Computed values

r²SCAN+rVV10 predicts that LiAlI4 [P-42c, #112] has an enthalpy of formation of -1.0 eV/atom.
PBE gives KSi2O3N [Ama2, #40] a total magnetic moment per atom of 0.0 μ_B/atom.
In the lab, KSbF6 (cubic, Ia-3) shows a density of 3.457 g/cm³. r²SCAN+rVV10 predicts that tetragonal KSbF6 [P42/mcm, #132] has a calculated density of 3.56 g cm⁻³, an energy above the convex hull of competing phases of 16 meV per atom and an atomisation energy per atom of 3.93 eV/atom.
r2SCAN gives epsilon-Cu3Sb a calculated density of 8.90 g cm⁻³, an energy above the convex hull of competing phases of 101 meV per atom, an atomisation energy per atom of 3.46 eV/atom and a DOS at EF of 0.25 per eV per atom.
HSE06 gives NaLaS2 [P4/mmm, #123] a total magnetic moment per atom of 0.0 μ_B/atom.
HSE06 gives Tl2CdSnTe4 [I-42m, #121] a computed direct band gap of 0.91 eV.
r²SCAN+rVV10 predicts that LaPtAu [Ima2, #46] has a total magnetic moment per atom of 0.0 μ_B/atom.
r²SCAN+rVV10 predicts that KLaThTe4 [I212121, #24] has an enthalpy of formation of -1.6 eV/atom.
PBE predicts that Ruddlesden–Popper K2La2Ti3O10 has a mean atomic volume of 13 A^3/atom.
r²SCAN+rVV10 predicts that B2 CoGa [Pm-3m, #221] has a computed energy gap of 0.0 eV.
HSEsol gives BiTh3Se4Br [Pm] a mean atomic volume of 26 A^3/atom.
r²SCAN+U predicts that Fr3NiCl5 [P21/m, #11] has an enthalpy of formation of -1.8 eV/atom.
PBE gives Sr2VH6 [P-3m1] an enthalpy of formation of -0.4 eV/atom.
r2SCAN predicts that CuMnF4 [P21/c, #14] has a largest site-resolved magnetic moment of 4.08 Bohr magnetons, a μ_0M_s of 0.64 T and an E(lowest non-FM order) − E(FM) of 6 meV per magnetic atom.
r2SCAN gives CsCaRh4As4 [P4/mmm, #123] an enthalpy of formation of -0.8 eV/atom.
In the lab, NaSbF6 (Fm-3m) shows a formation enthalpy of -2060 kJ/mol (298 K). the RPA on formation and cohesion (on PBEsol's orbitals) gives NaSbF6 [R-3, #148] a formation energy in the random phase approximation of -2.56 eV/atom and a RPA cohesive energy of 3.47 eV/atom.
r²SCAN+rVV10 gives InP3 [R-3m, #166] a total magnetic moment per atom of 0.0 μ_B/atom.
r2SCAN predicts that NaFe2O4 [P-1, #2] has a calculated density of 4.00 g cm⁻³, an energy above the convex hull of competing phases of 47 meV per atom and an atomisation energy per atom of 4.72 eV/atom.
r²SCAN+U predicts that LiMn2F6 [Pc, #7] has a bulk modulus of 69 GPa.
r²SCAN+rVV10 predicts that Cs2Au2BrCl5 [Cmmm] has a total magnetic moment per atom of 0.0 μ_B/atom.
r²SCAN+rVV10 predicts that RbOH·3H2O [Pc] (no spin) has a computed direct band gap of 5.32 eV.
PBE gives WOsB8 [Pmma, #51] a calculated density of 9.37 g cm⁻³, an energy above the convex hull of competing phases of 74 meV per atom, an atomisation energy per atom of 6.81 eV/atom and a DOS at EF of 0.21 per eV per atom.
r²SCAN+rVV10 predicts that RbK5O2Cl2 [Amm2, #38] has a total magnetic moment per atom of 0.0 μ_B/atom.
r2SCAN gives Na2LiNbO4 [C2221, #20] a computed energy gap of 4.8 eV.